- amorphous InGaZnO4 of low density (4.75 g/cm³), defect-free, quenched sample 4: r²SCAN ΔSCF (remark: such values missed their lab check; a learned potential made the glass) shift in the average binding-energy separation (O 1s minus In 3d) with respect to crystalline In2O3 0.06 eV, Δ(ΔBE) vs. crystalline β-Ga2O3 (mean O 1s BE minus mean Ga 2p BE) -0.14 eV, shift in the average binding-energy separation (O 1s minus Zn 2p) with respect to crystalline ZnO -0.26 eV